[AM05] Ta3HfC2 (P63/mmc): V/N = 14.0 Å^3/atom
[DFT (PBE)] β-Ge3N4: softest optical mode frequency at q = 0 (negative if unstable) = 105.2 cm^-1, mean clamped-ion dielectric constant = 5.255
[DFT (PBEsol)] ZrTiO4 (Cm), +2% biaxial strain in the (001) plane: V/N = 13.5 Å^3/atom
[HSE06@PBE] SnSSe, freestanding sheet, +1.5% biaxial strain in its plane (remark: doubtful): IP = 6.71 eV
[PET-OMat-S (machine-learned potential)] Cs2ZrPCl (P-6m2): c44 = 5.46 GPa, Poisson's ratio from the Hill-averaged bulk and shear moduli = 0.354, longitudinal wave speed cL in a polycrystal = 3.068 km s⁻¹, transverse elastic wave velocity in the polycrystal = 1.457 km s⁻¹, Debye temperature derived from elastic moduli = 141.9 K
[MACE-MPA-0 (machine-learned potential)] La2PdAuSi4 (Amm2): softest optical mode frequency at q = 0 (negative if unstable) = 27.81 cm^-1
[DFT (PBE)] CsBiF6 (R-3), +3.6% shear strain between [1-100] and [0001]: average nearest-neighbor distance = 2.182 angstrom, minimum first-shell coordination distance d_min of Cs = 3.176 angstrom, d_max from Cs to its first coordination shell = 3.458 angstrom
[DFT (LDA)] PtLi3Sn4 (P2/m): density of electronic states g(E) within roughly 0.2 eV on either side of the Fermi level = 0.373 states/eV per atom
[DFT (PBEsol)] HfZrTi2Si4 (Pm), +0.75% biaxial strain in the (010) plane: unit-cell edge length a = 5.160 angstrom, b-axis lattice constant = 3.679 angstrom, cell length c = 6.761 angstrom, density ρ = 6.183 g/cm^3, average nearest-neighbor distance = 2.529 angstrom, minimum first-shell coordination distance d_min of Hf = 2.631 angstrom
[DFT (LDA)] MgSc2C2 (P-6m2) (remark: doubtful; without LO-TO splitting): top zone-centre optical mode = 617 cm^-1
[PET-OMAD-S (machine-learned potential)] GaSb (F-43m), on the lattice of InSb: shear modulus (VRH average) = 23.49 GPa, isotropic Young's modulus in the Voigt–Reuss–Hill (VRH) scheme = 52.29 GPa, c11 = 48.16 GPa, c12 = 9.71 GPa, c44 = 26.85 GPa, Poisson's ratio from the Hill-averaged bulk and shear moduli = 0.113; vs expt.: unstrained GaSb (cubic, F-43m): Young's modulus = 76 GPa (298 K); unstrained GaSb (zincblende, F-43m): shear modulus = 35.4 GPa (isotropic polycrystal average), Poisson's ratio = 0.31
[DFT (PBEsol)] AgHg2GaS4 (Pmn21): CBM effective mass = 0.06 m0